First-principles data

Within vdW-DF2, Mg4SnTe2Se3 [Cm] (remark: doubtful: it includes the strain energy of another functional's geometry) is found to have an energy of mixing from Mg4SnTe5 and Mg4SnSe5 in the Imm2 structure of 15.63 meV/atom.
Within HSE06, monoclinic Mg4 Se1 Sn1 Te4 [Cm] is found to have an energy of mixing from Mg4SnTe5 and Mg4SnSe5 in the Imm2 structure of -4.192 meV/atom.